[BEEF-vdW] NaLa2TaO6 (P21/c), +0.75% shear strain between [010] and [100]: energy relative to the unstrained cell = 0.134 meV/atom, shear stress = 0.378 GPa
[HSE06] GaMoNi (No. 107): elastic Debye temperature = 420.8 K
[PBEsol] LiCl3 (R-3m): calculated smallest direct gap = 1.998 eV
[HSE06] HgSe2Zn (No. 33): mean electron mass = 0.08 electron masses
[r2SCAN] GeIr2Ni2Si (No. 99) (remark: without LO-TO splitting): top optical phonon = 437 cm⁻¹
[LDA] BrPSr2 (No. 141): energy of formation = -1.73 eV per atom
[optB88-vdW] PPt3Y (No. 107): density of states within about 0.2 eV of the Fermi level = 0.398 states/eV per atom
[MS0] Co4Ni (No. 71), +2.4% biaxial (100) strain at constant perpendicular cell length: density of states within about 0.2 eV of the Fermi level = 0.633 states/eV per atom, spin polarisation near the Fermi level = -50.56 %, largest spin moment on one atom = 1.781 μB
[r2SCAN] SbTeY2 (No. 166): resistivity at 300 K = 22.4 μΩ cm
[r2SCANh] SnSiO4 (Cmmm): calculated smallest direct gap = 3.936 eV
[optPBE-vdW] MoPt2Se4Te2 (No. 12): density of states within about 0.2 eV of the Fermi level = 0.386 states/eV per atom, spin polarisation near the Fermi level = 50.67 %, largest spin moment on one atom = 1.840 μB
[r2SCAN] SrAg2Zn2 (I4/mmm): resistivity times mean free path, ρλ (along c) = 14.22 10⁻¹⁶ Ω m²
[GLLB-SC] Mg2SSe (No. 166), under biaxial strain of +1% in the (0001) plane: calculated smallest direct gap = 4.908 eV
[B3LYP] PbSe2Sn3Te2 (No. 42): energy of mixing from Pb2SeTe and Sn2SeTe in the Pmm2 structure = 0.284 meV/atom
[PBEsol+DMFT] BRh (No. 139): largest lasting moment of a d shell in the paramagnet = 0.042 μB, largest instantaneous moment of a d shell = 1.264 μB, mass enhancement of the quasiparticles = 1.093
[PBEsol] pyrochlore Lu2Hf2O7 (Fd-3m): volume = 12.5 Å³ per atom
[MACE-MPA-0 (machine-learned potential)] AgYAl (P63/mmc): elastic constant C44 = 36.34 GPa, Poisson's ratio (Hill average) = 0.259, longitudinal speed of sound in a polycrystal = 4.348 km/s, transverse speed of sound in a polycrystal = 2.481 km/s, elastic Debye temperature = 293.7 K
[HSEsol] CuInY (No. 12): calculated band gap = 0.00 eV
[r2SCAN] AlHfNSc2 (No. 123): volume = 16.9 Å³ per atom
[r2SCAN] AlMgNi2 (No. 194): energy of formation = -0.30 eV per atom
[HSE06] CoNb2 (No. 140), under biaxial strain of +3% in the (110) plane: lowest optical phonon at the zone centre (negative if imaginary) = 127.2 cm⁻¹
[LDA] MoTaTiW (No. 216): density of states within about 0.2 eV of the Fermi level = 1.101 states/eV per atom, mean Fermi velocity = 5.414 10⁵ m/s
[SCAN] S4Se2Sn2Zr (No. 8) (remark: doubtful: it includes the strain energy of another functional's geometry): energy of formation = -0.82 eV per atom
[PBEsol] Ti2SnN (P63/mmc): bulk modulus = 146 GPa